Computed values

Crystal & Space group & Case & Theory & Result \\
\hline
Fe3Co2Pt & Cmmm & - & PET-OMat-S (machine-learned potential) & Hill shear modulus 49.30 GPa; Hill Young's modulus E_H 135.1 GPa \\
Ba2RuSnO6 & P4/mmm & - & PET-OMat-S (machine-learned potential) & atomic volume 14 A^3/atom \\
Mg2Co3Ni3C2 & P-4m2 & -3% (001) biaxial strain & DFT-LDA & atomic volume 10 A^3/atom \\
ordered Hf0.5Zr0.5O2 & I41/a & uniaxial strain ε = +1.5% along [001] & DFT (PBE) & strain energy 1.770 meV/atom; uniaxial stress (tension positive) 3.498 GPa \\
HfNbAlC & P3m1 & - & r2SCAN meta-GGA & ρ 8.349 g/cm^3; average distance from each atom to its closest neighbor 2.389 Å; a 3.171 Å; c-axis length 28.35 Å \\
V2PtNiSi4 & Pm & - & PET-OMat-S (machine-learned potential) & atomic volume 14 A^3/atom \\
MnNbP2 & P-3m1 & - & PET-OMat-S (machine-learned potential) & compression modulus 140 GPa \\
La2PtZnGe2 & P-6m2 & - & DFT (PBEsol) & atomic volume 23 A^3/atom \\